Calculated properties

r²SCAN run on Al3IrNiPdZr3 (P-6, #174) finished: palladium 4d occupation number per atom = 9.2, barycentre of the filled part of the Pd 4d band referenced to the Fermi energy = -3.88 eV, aluminum 3p occupation number per atom = 2.4, barycentre of the filled part of the Al 3p band referenced to the Fermi energy = -2.94 eV
r²SCAN run on Au2Mg2Pd (C2/m, #12) finished: shortest Mg–Pd distance = 2.72 Å, shortest Mg–Au distance = 2.74 Å
r2SCAN+rVV10 run on Bi2GaIn6 (C2/m, #12) finished: N(EF) with SOC = 0.44 per eV per atom
r²SCAN run on Sc5IrAu2 (Pbam) finished: bulk resistivity times mean free path along the axis where the product is largest = 48.0 ×10⁻¹⁶ Ω m²
r²SCAN run on Nb4ZnGeC2 (P-6m2) finished: ε′(633 nm) = 4.6, ε″(633 nm) = 20
r2SCAN+rVV10 run on CsGeH (P21/m) finished: electron effective mass along [010] = 0.096 m_0, electron effective mass at 11° from the normal to the ab plane = 0.81 m_0, electron effective mass in a direction tilted 11 degrees from the a axis = 1.3 m_0
r2SCAN+rVV10 run on Bi4La2Rh (P-4m2, #115) finished: C_abs/V of a small sphere in water (400–700 nm) = 23 μm²/μm³, C_abs/V of a small sphere in water (700–1350 nm) = 5.0 μm²/μm³
HSE06 run on Br6Li2PdTl (P-1, #2) finished: maximum magnitude of the atomic-sphere moment μ(Pd) = 0.50 μB, maximum magnitude of the atomic-sphere moment μ(Br) = 0.13 μB
r²SCAN run on CdIO6Rh (P-31c, #163) finished: valence-band separation Ev1 − Ev2 = 0.00 eV
r2SCAN + spin-orbit coupling run on Cl6KNa2Tl3 (C2/m, #12) finished: VB spin splitting = 0.00 meV, spin-splitting parameter α of the valence band = 0.00 eV Å, conduction-band spin splitting Δc = 0.00 meV, conduction-band spin-splitting constant α = 0.00 eV Å
r²SCAN run on Mn2Pd6Sb (C2/m, #12) finished: volume = 15.6 Å3/atom
r2SCAN+rVV10 run on C3H5N3O8 (Cmc21, #36) finished: E_above_hull = 747 meV atom⁻¹, cohesive energy Ec = 4.08 eV/atom, crystal density = 1.90 g/cc